Simulation summary

[DFT-r2SCAN] Fe5B2 (010) surface (Cmmm, no. 65): surface formation energy = 2.67 J/m2
[r²SCAN+U] C-type FeP3O9 (11-1) surface (remark: perhaps lowered by a distortion): surface formation energy = 1.00 J/m2
[DFT-r2SCAN] ErCdGa (P-62m), (10-10) surface: surface formation energy = 1.42 J/m2
[r²SCAN+rVV10] Sc3Zr2Sb3 (0001) surface (P6_3/mcm, no. 193): surface formation energy = 1.43 J/m2
[DFT-r2SCAN] Sc6Te2S (100) surface (P2_1/c, no. 14): surface formation energy = 0.87 J/m2
[DFT-r2SCAN] HfMn3 (01-12) surface (P3m1, no. 156): surface formation energy = 2.19 J/m2
[DFT-r2SCAN] Zr4In5 (100) surface (I4/mmm, no. 139): surface formation energy = 1.35 J/m2
[r²SCAN+rVV10] La2InTe (110) surface (P4/mmm, no. 123): surface formation energy = 0.75 J/m2